Computed values

When an In atom (with a share of the trapped electrons; neighbours O at 2.18, 2.19, 2.23 and 2.56 Å; nearest metal In at 2.95 Å; 1.73 Å from the defect) at an O vacancy holding one H (charge -1; as H on metal; the missing O was bonded to 2 In and 1 Ga; nearest metals In at 1.7 Å, In at 1.8 Å, In at 2.1 Å, In at 3.0 Å and In at 3.6 Å) in a-InGaZnO (In:Ga:Zn = 4:1:1) is calculated with HSE06 ΔSCF on r2SCAN geometries (remark: not checked against measurements; a learned potential made the glass; it may ionize in a larger cell; metals trap two of the electrons, and in HSE06 such forms are almost never as stable as charge +1; without the cell's charged background, about 0.2 eV higher per unit of positive charge), the core-electron binding energy shift ΔCEBE of In 3d from the In mean in the defect-free film is -0.32 eV.

When an In atom (with a share of the trapped electrons; neighbours O at 2.14, 2.20, 2.25, 2.26 and 2.27 Å; nearest metal Ga at 2.81 Å; 2.0 Å from the defect) at an O vacancy holding one H (charge -1; as H on metal; the missing O was bonded to 1 In, 2 Ga and 1 Zn; nearest metals Ga at 1.8 Å, In at 2.0 Å, In at 2.2 Å, Zn at 2.5 Å and In at 3.2 Å) in a-InGaZnO (In:Ga:Zn = 1:2:1) is calculated with HSE06 ΔSCF on r2SCAN geometries (remark: not checked against measurements; a learned potential made the glass; the structure isn't a minimum in HSE06; metals trap two of the electrons, and in HSE06 such forms are almost never as stable as charge +1; without the cell's charged background, about 0.2 eV higher per unit of positive charge), the core-electron binding energy shift ΔCEBE of In 3d from the In mean in the defect-free film is -0.57 eV.

We ran LAK ΔSCF on r2SCAN geometries on an In atom (with a share of the trapped electrons; neighbours O at 2.10, 2.14 and 2.21 Å; nearest metal Zn at 2.63 Å; 4.96 Å from the defect) at interstitial H (charge -1; as a hydroxyl; nearest metals Zn at 2.4 Å, In at 2.7 Å, Ga at 3.0 Å, Zn at 3.4 Å and Zn at 4.0 Å) in InGaZnO4 (amorphous, low density, 4.75 g/cm³) (remark: not checked against measurements; a learned potential made the glass; metals trap two of the electrons, and in HSE06 such forms are almost never as stable as charge +1; includes a lasting rearrangement of the glass; without the cell's charged background, about 0.2 eV higher per unit of positive charge) and found that its core-electron binding energy shift ΔCEBE of In 3d from the In mean in the defect-free film is -0.53 eV.

When an In atom (with a share of the trapped electrons; neighbours O at 2.16, 2.18, 2.25 and 2.38 Å; nearest metal Zn at 2.70 Å; 5.1 Å from the defect) at interstitial H (charge -1; as a hydroxyl; nearest metals In at 2.4 Å, In at 2.5 Å, Ga at 2.9 Å, Ga at 2.9 Å and In at 3.1 Å) in a-InGaZnO (In:Ga:Zn = 4:2:3) is calculated with r2SCAN ΔSCF (remark: not checked against measurements; a learned potential made the glass; it may ionize in a larger cell; metals trap two of the electrons, and in HSE06 such forms are almost never as stable as charge +1; includes a lasting rearrangement of the glass; without the cell's charged background, about 0.2 eV higher per unit of positive charge), the core-electron binding energy shift ΔCEBE of In 3d from the In mean in the defect-free film is -0.83 eV.

When an In atom (bonded to 7 O at 2.07 to 2.48 Å; 6.4 Å into the amorphous InGaZnO4 from the interface) in a stack of amorphous SiO2 on amorphous InGaZnO4 is calculated with PBEsol ΔSCF on HSE06 geometries (remark: atoms' shifts narrowly missed their lab check; one small model of the interface), the In 3d chemical shift from the average binding energy in the bulk-like region of the amorphous InGaZnO4 is 0.00 eV, the In 3d binding energy shift without final-state screening, measured from the average line inside the amorphous InGaZnO4 is 0.01 eV and the final-state (relaxation) component of the In 3d chemical shift referenced to the mean peak position inside the amorphous InGaZnO4 is -0.01 eV.

When an In atom (with a share of the trapped electrons; neighbours O at 2.27, 2.28, 2.51 and 2.64 Å; nearest metal In at 2.96 Å; 1.62 Å from the defect) at an O vacancy (charge 0; the missing O was bonded to 2 In and 1 Zn; nearest metals In at 1.6 Å, In at 2.3 Å, Ga at 2.8 Å, Zn at 2.9 Å and Ga at 3.4 Å) in a-InGaZnO (In:Ga:Zn = 3:2:1) is calculated with r2SCAN ΔSCF (remark: not checked against measurements; a learned potential made the glass), the core-electron binding energy shift ΔCEBE of In 3d from the In mean in the defect-free film is 0.22 eV.

We ran PBEsol ΔSCF on r2SCAN geometries on an arsenic-on-indium substitution in bixbyite indium sesquioxide (charge +2, on the In site with 6 O at 2.18 Å, atom: In with 6 O at 2.10 to 2.35 Å, 3.3 Å from the defect) (remark: such values missed their lab check, which had only other elements) and found that its In 3d core-level shift relative to the same site in the perfect crystal is 0.81 eV and its In 3d XPS chemical shift vs. the mean of all indium sites in the defect-free crystal is 0.82 eV.

When an In atom (with a share of the trapped electrons; neighbours O at 2.11, 2.18, 2.20, 2.26 and 2.26 Å; nearest metal In at 2.87 Å; 1.86 Å from the defect) at an O vacancy (charge 0; the missing O was bonded to 3 In; nearest metals In at 1.7 Å, In at 1.9 Å, In at 2.3 Å, In at 3.1 Å and Ga at 3.3 Å) in a-InGaZnO (In:Ga:Zn = 2:1:1) is calculated with HSE06 ΔSCF on r2SCAN geometries (remark: not checked against measurements; a learned potential made the glass), the core-electron binding energy shift ΔCEBE of In 3d from the In mean in the defect-free film is -0.71 eV.

We ran LAK ΔSCF on r2SCAN geometries on an In atom (neighbours O at 2.07, 2.08, 2.25 and 2.26 Å; H at 1.71 Å; nearest metal Zn at 2.96 Å; 1.71 Å from the defect) at an O vacancy holding two H (charge 0; as two H on metals; the missing O was bonded to 2 In and 2 Zn; nearest metals Zn at 2.1 Å, Zn at 2.2 Å, In at 2.2 Å, In at 2.5 Å and Zn at 3.5 Å) in amorphous In-Ga-Zn oxide (In:Ga:Zn = 1:1:2) (remark: not checked against measurements; a learned potential made the glass) and found that its core-electron binding energy shift ΔCEBE of In 3d from the In mean in the defect-free film is 0.21 eV.

When an In atom (bonded to 5 O at 2.01 to 2.30 Å; 6.2 Å into the amorphous In3GaZn2O8 from the interface) in a stack of amorphous Al2O3 on an amorphous In3GaZn2O8 substrate is calculated with PBEsol ΔSCF on HSE06 geometries (remark: atoms' shifts narrowly missed their lab check; one small model of the interface), the In 3d chemical shift from the average binding energy in the bulk-like region of the amorphous In3GaZn2O8 is 0.19 eV, the In 3d binding energy shift without final-state screening, measured from the average line inside the amorphous In3GaZn2O8 is 0.22 eV and the final-state (relaxation) component of the In 3d chemical shift referenced to the mean peak position inside the amorphous In3GaZn2O8 is -0.03 eV.

When an In atom (neighbours O at 2.18, 2.19, 2.21, 2.23 and 2.34 Å; H at 1.86 Å; nearest metal Zn at 3.02 Å; 1.86 Å from the defect) at interstitial H (charge -1; as H on metal; nearest metals In at 1.9 Å, In at 2.1 Å, In at 2.9 Å, In at 3.2 Å and In at 3.7 Å) in a-InGaZnO (In:Ga:Zn = 3:1:1) is calculated with LAK ΔSCF on r2SCAN geometries (remark: not checked against measurements; a learned potential made the glass; usually not the lowest form at this charge; includes a lasting rearrangement of the glass; without the cell's charged background, about 0.2 eV higher per unit of positive charge), the core-electron binding energy shift ΔCEBE of In 3d from the In mean in the defect-free film is -0.04 eV.

We ran HSE06 ΔSCF on r2SCAN geometries on an In atom (with a share of the trapped electrons; neighbours O at 2.16, 2.21 and 2.26 Å; nearest metal Zn at 2.74 Å; 2.02 Å from the defect) at an O vacancy (charge 0; the missing O was bonded to 3 In and 1 Zn; nearest metals Zn at 1.8 Å, In at 2.0 Å, In at 2.5 Å, In at 2.7 Å and Zn at 2.8 Å) in In-Zn-O in the amorphous phase (In:Zn at. ratio 1:1) (remark: not checked against measurements; a learned potential made the glass) and found that its core-electron binding energy shift ΔCEBE of In 3d from the In mean in the defect-free film is -0.43 eV.